Calculated properties

Calculations on rutile TiO₂(100) surface [No. 136] (film thickness 11.5 Å) with PBEsol yield a γ_surf of 0.84 J/m2. As measured, TiO2 (rutile, P42/mnm) has a mean surface energy of 2.2 J/m² (surface enthalpy). Calculations on orthorhombic Si₂P₂O(010) surface [No. 36] (film thickness 9.5 Å) with PBE yield a γ_surf of 0.72 J/m2. Calculations on orthorhombic TiCu₂(001) surface [No. 63] (film thickness 8.7 Å) with PBEsol yield a γ_surf of 1.84 J/m2. Calculations on trigonal Li₂SnN₂(101̄1) surface [No. 164] (film thickness 10.1 Å) with PBEsol (remark: doubtful: it includes the strain energy of another functional's geometry) yield a γ_surf of 0.87 J/m2. With PBE, we obtain for the (001) surface of FeB-type TiSi [Pnma] (5.0 Å film) a γ_surf of 2.36 J/m2. Calculations on orthorhombic ZrTiO₄(100) surface [No. 31] (film thickness 7.9 Å) with PBE yield a γ_surf of 0.41 J/m2. Calculations on hexagonal Ni₂PAs(112̄0) surface [No. 187] (film thickness 5.2 Å) with PBEsol yield a γ_surf of 1.12 J/m2. With MACE-MPA-0 (machine-learned potential), we obtain for cubic Pt₃Au(111) surface [No. 221] (film thickness 6.9 Å) a γ_surf of 1.26 J/m2. With PET-MAD-S 1.6 (machine-learned potential), we obtain for monoclinic Cd₂ZnS₂Se(010) surface [No. 8] (film thickness 6.0 Å) a γ_surf of 0.46 J/m2. With r2SCAN+rVV10, we obtain for a (0001) slab of quartz (SiO₂) [No. 154] (film thickness 9.1 Å) (remark: doubtful: it includes the strain energy of another functional's geometry) a γ_surf of 2.66 J/m2. Measurements on SiO2 (quartz, P3121) find a mean surface energy of 0.78 J/m² (powder). With PW91, we obtain for orthorhombic YScInN₃(010) surface [No. 44] (film thickness 4.7 Å) (remark: doubtful: it includes the strain energy of another functional's geometry) a γ_surf of 0.90 J/m2. Calculations on trigonal Sn₃PtTe₈(101̄0) surface [No. 164] (film thickness 7.4 Å) with PBEsol (remark: doubtful: it includes the strain energy of another functional's geometry) yield a γ_surf of 0.39 J/m2. With SevenNet-0 (machine-learned potential), we obtain for the (001) surface of Au3Cd2 [C2/m] (14.2 Å film) a γ_surf of 0.54 J/m2. With MACE-MPA-0 (machine-learned potential), we obtain for monoclinic Ga₂GeSiO₇(010) surface [No. 8] (film thickness 8.2 Å) a γ_surf of 1.22 J/m2. Calculations on hexagonal HfMoN₂(112̄0) surface [No. 187] (film thickness 4.5 Å) with vdW-DF-C09 (remark: doubtful: it includes the strain energy of another functional's geometry) yield a γ_surf of 2.23 J/m2. Calculations on the (110) surface of CdZnTe2 [I-42d] (8.9 Å film) with bond-order (force field) yield a γ_surf of 0.65 J/m2. Calculations on the (110) surface of LaB6 [Pm-3m] (11.7 Å film) with PET-OMat-S (machine-learned potential) yield a γ_surf of 2.43 J/m2. Calculations on the (010) surface of In6P5As [Cm] (12.5 Å film) with PET-MAD-S 1.6 (machine-learned potential) yield a γ_surf of 0.72 J/m2. Calculations on beta-NaFeO2-type MgSiN₂(100) surface (film thickness 7.9 Å) with PET-OMat-S (machine-learned potential) yield a γ_surf of 1.84 J/m2. With r2SCAN, we obtain for the (001) surface of BaS2 [Cmcm] (15.0 Å film) (remark: doubtful: it includes the strain energy of another functional's geometry) a γ_surf of 0.38 J/m2. With WC, we obtain for cubic Au(111) surface [No. 229] (film thickness 8.4 Å) (remark: doubtful: it includes the strain energy of another functional's geometry) a γ_surf of 1.19 J/m2. In experiments on Au (Fm-3m), the mean surface energy is 1.4 J/m² (solid-vapor). Calculations on trigonal ZnSnN₂(112̄0) surface [No. 156] (film thickness 3.4 Å) with PET-OMat-S (machine-learned potential) yield a γ_surf of 0.94 J/m2. Calculations on tetragonal BaCo₂As₂(101) surface [No. 139] (film thickness 7.4 Å) with SevenNet-0 (machine-learned potential) yield a γ_surf of 0.67 J/m2. With r2SCAN, we obtain for orthorhombic WNbO₄(010) surface [No. 65] (film thickness 14.1 Å) a γ_surf of 1.27 J/m2.